Calculated properties

Compound	Space group	Case	Functional	Result
Si$_{5}$GeN$_{8}$	No. 9	ε_[100] = -1.6%, uniaxial	DFT (r2SCAN)	distance from nitrogen to the furthest atom in its first coordination sphere 1.840 Å; mean strain normal to the load axis 0.388 %
indium gallium aluminum nitride In$_{2}$Ga$_{3}$AlN$_{6}$	No. 8	(100) biaxial strain, ε = -1.2%	DFT (PBE)	distance from nitrogen to the furthest atom in its first coordination sphere 2.182 Å; relative change in the (100) interplanar spacing 0.930 %
Ga3B3N5As	Cm	+2.4% uniaxial strain along [100]	DFT (PBEsol)	distance from nitrogen to the furthest atom in its first coordination sphere 1.850 Å; mean strain normal to the load axis -0.803 %
GaB$_{3}$N$_{2}$P$_{2}$	No. 38	at a pressure of 4.5 GPa	DFT (PBEsol)	distance from nitrogen to the furthest atom in its first coordination sphere 1.859 Å; volume strain ε$_{V}$ -2.527 %
hafnium titanium nitride HfTiN	No. 65	(100) biaxial strain, ε = -1%	DFT (PBEsol)	distance from nitrogen to the furthest atom in its first coordination sphere 2.189 Å; relative change in the (100) interplanar spacing 0.563 %
HfZr2Ti3N6	Cm	+1.5% biaxial strain in the (001) plane	DFT (r2SCAN)	distance from nitrogen to the furthest atom in its first coordination sphere 2.306 Å; relative change in the (001) interplanar spacing -0.804 %
chromium tungsten molybdenum nitride Cr$_{2}$WMoN$_{4}$	No. 25	(001) biaxial strain, ε = -1.5%	DFT (PBEsol)	distance from nitrogen to the furthest atom in its first coordination sphere 2.101 Å; relative change in the (001) interplanar spacing 0.838 %
tantalum niobium nitride Ta$_{2}$Nb$_{3}$N$_{5}$	No. 12	at a pressure of 16 GPa	DFT (r2SCAN)	distance from nitrogen to the furthest atom in its first coordination sphere 2.299 Å; volume strain ε$_{V}$ -4.423 %
Ti4CN3	Cmmm	+1.2% uniaxial strain along [001]	DFT (PBE)	distance from nitrogen to the furthest atom in its first coordination sphere 2.153 Å; mean strain normal to the load axis -0.261 %
AlBN$_{2}$	No. 59	-	rev-vdW-DF2	distance from nitrogen to the furthest atom in its first coordination sphere 1.544 Å
hafnium titanium nitride HfTiN$_{2}$	No. 59	(001) biaxial strain, ε = -2%	DFT (PBE)	distance from nitrogen to the furthest atom in its first coordination sphere 2.272 Å; relative change in the (001) interplanar spacing 1.397 %
Al$_{7}$N$_{2}$P$_{3}$As$_{2}$	No. 44	-	DFT (PBEsol)	distance from nitrogen to the furthest atom in its first coordination sphere 2.031 Å
MgPbGe$_{2}$N$_{4}$	No. 8	at a pressure of 4 GPa	DFT (PBE)	distance from nitrogen to the furthest atom in its first coordination sphere 2.105 Å; volume strain ε$_{V}$ -4.115 %
Ti$_{2}$N$_{2}$O	No. 36	ε_[001] = -1%, uniaxial	DFT (PBE)	distance from nitrogen to the furthest atom in its first coordination sphere 1.927 Å; mean strain normal to the load axis 0.321 %
Ti$_{6}$CN$_{5}$	No. 12	(100) biaxial strain, ε = -1%	DFT (r2SCAN)	distance from nitrogen to the furthest atom in its first coordination sphere 2.162 Å; relative change in the (100) interplanar spacing 0.604 %
GeSi$_{2}$N$_{4}$	No. 11	(001) biaxial strain, ε = -0.8%	DFT (PBE)	distance from nitrogen to the furthest atom in its first coordination sphere 1.859 Å; relative change in the (001) interplanar spacing 0.572 %